Compound	Space group	Method	Result
Fddd Ag2SeO4(001) on Fddd Ag2SO4(001)	-	r2SCAN+rVV10 with HSE06 band edges	valence band discontinuity ΔE$_{v}$ (positive if higher in Ag$_{2}$SeO$_{4}$) -0.226 eV; conduction band discontinuity ΔE$_{c}$ (positive if higher in Ag$_{2}$SeO$_{4}$) -1.35 eV
Pb(001) bonded to Ta$_{2}$O$_{5}$(100)	-	r2SCAN+rVV10 with HSE06 band edges	E$_{c}$ − E$_{F}$ at the interface 0.413 eV
Fm-3m Na2Se(110) on Fd-3m Ge(110), fit 2	-	r2SCAN+rVV10 with HSE06 band edges	valence band discontinuity ΔE$_{v}$ (positive if higher in Na$_{2}$Se) -2.38 eV; conduction band discontinuity ΔE$_{c}$ (positive if higher in Na$_{2}$Se) -0.100 eV
I41/a SrAu2O4(100) on P63mc AlN(10-10)	-	r2SCAN+rVV10 with HSE06 band edges	valence band discontinuity ΔE$_{v}$ (positive if higher in SrAu$_{2}$O$_{4}$) 0.413 eV; conduction band discontinuity ΔE$_{c}$ (positive if higher in SrAu$_{2}$O$_{4}$) -2.10 eV
film of fcc Au(100) on tetragonal Hf$_{2}$Si(211), coincidence cell 2	-	r2SCAN+rVV10	work of interfacial separation 3.64 J/m^2; shortest nearest-neighbor distance across the interface 2.47 Å; ΔΦ (Au relative to Hf$_{2}$Si) 0.921 eV
GaSb$_{0.75}$As$_{0.25}$–In$_{0.875}$Al$_{0.125}$As$_{0.125}$P$_{0.875}$ heterointerface (substrate: InP(001))	-	HSE06 with spin–orbit coupling	conduction band discontinuity ΔE$_{c}$ (positive if higher in In$_{0.875}$Al$_{0.125}$As$_{0.125}$P$_{0.875}$) -0.205 eV; valence band discontinuity ΔE$_{v}$ (positive if higher in GaSb0.75As0.25) 1.03 eV; calculated E$_{g}$(GaSb0.75As0.25) 0.634 eV; calculated E$_{g}$(In$_{0.875}$Al$_{0.125}$As$_{0.125}$P$_{0.875}$) 1.46 eV
Fm-3m CaS(100) on Fd-3m Ge(100), fit 2	-	r2SCAN+rVV10 with HSE06 band edges	valence band discontinuity ΔE$_{v}$ (positive if higher in CaS) -2.31 eV; conduction band discontinuity ΔE$_{c}$ (positive if higher in CaS) 0.411 eV
film of rock-salt MgO(100) on layered LiNbO$_{2}$(0001)	-	r2SCAN+rVV10	work of interfacial separation 0.847 J/m^2; shortest nearest-neighbor distance across the interface 1.83 Å; interfacial dipole 0.570 eV
Pm-3m Cu3Au(100) on I4/mmm Gd2BiO2(001)	-	r2SCAN+rVV10	work of interfacial separation 3.04 J/m^2; shortest nearest-neighbor distance across the interface 3.07 Å; ΔΦ (Cu$_{3}$Au relative to Gd$_{2}$BiO$_{2}$) 0.851 eV
Pm-3n Mo3Si(111) on P-3m1 Sb2Te(0001)	-	r2SCAN+rVV10	work of interfacial separation 2.61 J/m^2; shortest nearest-neighbor distance across the interface 2.70 Å; ΔΦ (Mo$_{3}$Si relative to Sb$_{2}$Te) -0.180 eV
BaB$_{2}$S$_{4}$	Cc	an estimate of the branch point (r2SCAN+rVV10)	E$_{BP}$ − E$_{VBM}$ 1.44 eV
(10-11)-oriented MnPdGe surface	P-62m	r²SCAN	specific surface energy 1.14 J/m^2
P42/mnm TaO2(100) on P-3m1 Sb2Te(0001)	-	r2SCAN+rVV10	work of interfacial separation 0.242 J/m^2; shortest nearest-neighbor distance across the interface 3.08 Å; ΔΦ (TaO$_{2}$ relative to Sb$_{2}$Te) 0.262 eV
P63/mmc Li3P(0001) on P63mc CdS(0001)A	-	r2SCAN+rVV10 with HSE06 band edges	valence band discontinuity ΔE$_{v}$ (positive if higher in Li$_{3}$P) 1.47 eV; conduction band discontinuity ΔE$_{c}$ (positive if higher in Li$_{3}$P) 0.559 eV
hexagonal ScAl$_{3}$C$_{3}$(0001)/rhombohedral Al$_{4}$C$_{3}$(0001) heterointerface	-	r2SCAN+rVV10 with HSE06 band edges	valence band discontinuity ΔE$_{v}$ (positive if higher in ScAl$_{3}$C$_{3}$) 2.05 eV; conduction band discontinuity ΔE$_{c}$ (positive if higher in ScAl$_{3}$C$_{3}$) 0.637 eV
β-Ga1.75In0.25O3–β-Ga2O3 heterointerface (substrate: β-Ga1.75In0.25O3(010))	-	a dielectric-dependent hybrid with spin–orbit coupling	conduction band discontinuity ΔE$_{c}$ (positive if higher in β-Ga$_{2}$O$_{3}$) 0.180 eV; calculated E$_{g}$(β-Ga1.75In0.25O3) 4.75 eV; calculated E$_{g}$(β-Ga$_{2}$O$_{3}$) 4.86 eV
MoTeS/HfNI vdW heterojunction	-	HSE06 with r2SCAN's spin-orbit shift	calculated E$_{g}$(HfNI) 1.37 eV; calculated E$_{g}$(MoTeS) 1.49 eV
CaI$_{2}$/phosphorene vdW heterojunction	-	r2SCAN+rVV10	interlayer binding energy 11.6 meV/Å²; vertical distance between the layers 3.69 Å; interfacial dipole -0.114 eV
Ti$_{3}$Sn	Pm-3m	r²SCAN	net spin moment 1.00 μ_B/atom
tetragonal WO$_{3}$(001)/cubic SrMnO$_{3}$(100) heterointerface	-	r2SCAN+rVV10 with HSE06 band edges	valence band discontinuity ΔE$_{v}$ (positive if higher in WO$_{3}$) -0.572 eV; conduction band discontinuity ΔE$_{c}$ (positive if higher in WO$_{3}$) -0.859 eV
Cr(110)–ML WS$_{2}$ interface	-	r2SCAN+rVV10	unrelaxed separation energy per unit area 1.68 J/m^2; vertical distance between the monolayer and the surface 2.16 Å; WF of the contact 5.12 eV; vacuum level with the sheet relative to that without it -0.556 eV
P21/c Ba2TiO4(010) on Pn-3m Cu2O(111)	-	r2SCAN+rVV10 with HSE06 band edges	valence band discontinuity ΔE$_{v}$ (positive if higher in Ba$_{2}$TiO$_{4}$) -1.97 eV; conduction band discontinuity ΔE$_{c}$ (positive if higher in Ba$_{2}$TiO$_{4}$) 1.84 eV
NiCuAl	P3m1	r²SCAN	modulus of rigidity (G) 51 GPa; E-modulus 138 GPa
film of cubic ZnSe(100) on tetragonal Zn$_{3}$P$_{2}$(001)	-	r2SCAN+rVV10	work of interfacial separation 1.62 J/m^2; shortest nearest-neighbor distance across the interface 2.28 Å; interfacial dipole 1.86 eV